Within HSE06 + Boltzmann transport with a constant mean free path, D0a MoNi3 (r2SCAN structure, axes a < c < b) (remark: not checked against measurements) is found to have a transverse orbital magnetoresistance Δρ/ρ (averaged over three axes, with field times mean free path at 100 T nm) of 0.75 %, a transverse orbital magnetoresistance Δρ/ρ (averaged over three axes, with field times mean free path at 1000 T nm) of 23 %, a longitudinal orbital magnetoresistance Δρ/ρ (averaged over three axes, with field times mean free path at 100 T nm) of 0.35 % and a longitudinal orbital magnetoresistance Δρ/ρ (averaged over three axes, with field times mean free path at 1000 T nm) of 9.2 %.
Within r²SCAN+SOC + Boltzmann transport with a constant mean free path, magnesium iridium silicide (MgIr3Si7) (R-3c) (r2SCAN structure) (remark: not checked against measurements) is found to have a transverse orbital magnetoresistance Δρ/ρ (averaged over three axes, with field times mean free path at 100 T nm) of 1.4 %, a transverse orbital magnetoresistance Δρ/ρ (averaged over three axes, with field times mean free path at 1000 T nm) of 28 %, a longitudinal orbital magnetoresistance Δρ/ρ (averaged over three axes, with field times mean free path at 100 T nm) of 0.64 % and a longitudinal orbital magnetoresistance Δρ/ρ (averaged over three axes, with field times mean free path at 1000 T nm) of 12 %.
Within LAK + Boltzmann transport with a constant mean free path, niobium selenide (Nb2Se) (C2/m) (r2SCAN structure, axes b < c < a) (remark: not checked against measurements) is found to have a transverse orbital magnetoresistance Δρ/ρ (averaged over three axes, with field times mean free path at 100 T nm) of 3.7 %, a transverse orbital magnetoresistance Δρ/ρ (averaged over three axes, with field times mean free path at 1000 T nm) of 93 %, a longitudinal orbital magnetoresistance Δρ/ρ (averaged over three axes, with field times mean free path at 100 T nm) of 1.8 % and a longitudinal orbital magnetoresistance Δρ/ρ (averaged over three axes, with field times mean free path at 1000 T nm) of 43 %.
L21 Pd2HfAl (r2SCAN structure) was studied in HSE06 + Boltzmann transport with a constant mean free path (remark: not checked against measurements; the lattice has imaginary phonons at 295 K in one or more functionals), where its transverse orbital magnetoresistance Δρ/ρ (averaged over three axes, with field times mean free path at 100 T nm) equals 1.4 %, its transverse orbital magnetoresistance Δρ/ρ (averaged over three axes, with field times mean free path at 1000 T nm) equals 41 %, its longitudinal orbital magnetoresistance Δρ/ρ (averaged over three axes, with field times mean free path at 100 T nm) equals 0.78 % and its longitudinal orbital magnetoresistance Δρ/ρ (averaged over three axes, with field times mean free path at 1000 T nm) equals 12 %.